DFT results

formula	symmetry	case	method	remark	formation energy [eV]
AsBiPd5	P4/mmm, No. 123	neutral bismuth antisite on the palladium site (11-fold site), 28-atom supercell, referenced to the pure elements	r²SCAN+SOC	-	2.3
HgMgSe2	I-42d, No. 122	neutral mercury antisite on the magnesium site, 32-atom supercell, referenced to the pure elements	LDA	doubtful: it includes the strain energy of another functional's geometry	2.0
CaS4Sn2	Ama2, No. 40	neutral sulfur vacancy defect (3-fold site), 28-atom supercell, referenced to the pure elements	r²SCAN	-	1.2
Ti2V2C3N	R-3m	neutral N interstitial, 32-atom cell, from the pure elements	GGA-PBEsol	-	3.8
Bi5PtSr8	I-4, No. 82	neutral strontium vacancy defect (9-fold site), 28-atom supercell, referenced to the pure elements	PET-MAD-S 1.6 (machine-learned potential)	-	2.9
RhP3	Im-3	neutral P vacancy, 32-atom cell, Rh-rich	r²SCAN+SOC	doubtful: it includes the strain energy of another functional's geometry	2.6
F8SrY2	P4/mmm, No. 123	neutral fluorine self-interstitial, 33-atom supercell, referenced to the pure elements	HSE	doubtful: it includes the strain energy of another functional's geometry	1.2
NiRuScSi2	I-4m2, No. 119	neutral silicon antisite on the nickel site, 25-atom supercell, referenced to the pure elements	r²SCAN	-	1.5
PtS8Sn2Ti	P2/m, No. 10	neutral sulfur vacancy defect (next to 2 Sn and 1 Ti), 24-atom supercell, referenced to the pure elements	rev-vdW-DF2	doubtful: it includes the strain energy of another functional's geometry	1.2
In3GaAl3N7	Cm	neutral Ga-on-Al antisite (site 3 of 3), 42-atom cell, from the pure elements	HSE	-	1.8
Sr2Pt4Ga3Sn	P-4m2	neutral Sn interstitial, 30-atom cell, from the pure elements	MACE-MPA-0 (machine-learned potential)	doubtful: a label or description may not fit the structure that was computed	1.4
Ag6Cu	I4/mmm, No. 139	neutral copper antisite on the silver site (site 3 of 3), Cu-rich environment, 35 atoms per supercell	PET-MAD-S 1.6 (machine-learned potential)	-	0.3
BaAgAl3	I4mm	neutral Ag-on-Al antisite (5-fold site), 25-atom cell, from the pure elements	GGA-PBEsol	-	0.1
Cu2MgRh	P4/mmm, No. 123	neutral magnesium vacancy defect, 32-atom supercell, referenced to the pure elements	r²SCAN+SOC	doubtful: it includes the strain energy of another functional's geometry	2.7
K2NaLiTe2	P-4m2	neutral Li vacancy, 48-atom cell, from the pure elements	r²SCAN+D3(BJ)-ATM	-	2.7
In4GaN5	R3m	neutral N vacancy (site 3 of 5), 30-atom cell, from the pure elements	SevenNet-0 (machine-learned potential)	-	1.1
Ca2Pt4Zn3Ga	P-4m2	neutral Ga-on-Pt antisite (site 1 of 3), 30-atom cell, from the pure elements	r²SCAN	-	1.1
Sc6Rh5Ge	Immm	neutral Rh vacancy (site 1 of 3), 24-atom cell, from the pure elements	HSE	doubtful: it includes the strain energy of another functional's geometry	2.2
Pb2SSe	Cm	neutral S vacancy (site 2 of 3), 36-atom cell, from the pure elements	HSE	doubtful: it includes the strain energy of another functional's geometry	2.3
InPtTh	P-62m, No. 189	neutral thorium antisite on the indium site, 27-atom supercell, referenced to the pure elements	GGA-PBEsol	-	1.5
Ba3Nb2O9Ti	P-3m1, No. 164	neutral titanium antisite on the niobium site, 30-atom supercell, referenced to the pure elements	SevenNet-0 (machine-learned potential)	-	-1.6
Hf3S2Se8Ta2	Cm, No. 8	neutral hafnium vacancy defect (site 3 of 3), 30-atom supercell, referenced to the pure elements	rev-vdW-DF2	doubtful: it includes the strain energy of another functional's geometry	5.4
Mg8YAg4	C2/m	neutral Mg-on-Ag antisite, 26-atom cell, from the pure elements	GGA-PBEsol	-	0.5
CoIr3La2Si4	P-4m2, No. 115	neutral silicon antisite on the iridium site (site 1 of 3), 30-atom supercell, referenced to the pure elements	HSE	doubtful: it includes the strain energy of another functional's geometry	2.6